Calculated properties

Task: estimate the r²SCAN+rVV10 result for one triplet O2 molecule in densified amorphous SiO2 (remark: not checked against measurements; the glass is a bond-switching model; the search can miss sites where the gas takes an electron or reacts; in some cells a lower path may be missing).
Answer: energy barrier for permeation from the gas phase to the highest saddle point on the most favourable path through the glass, median across 5 simulation cells 1.50 eV, E_perm incl. ZPE (top of easiest path through the glass vs. free gas, median of 5 cells) 1.56 eV, activation energy for diffusion, from the most stable site to the top of the easiest path through the glass (median of 5 cells) 1.62 eV and ZPVE-corrected diffusion energy barrier (top of the easiest percolation path through the glass, lowest-energy site taken as zero, median over 5 cells) 1.65 eV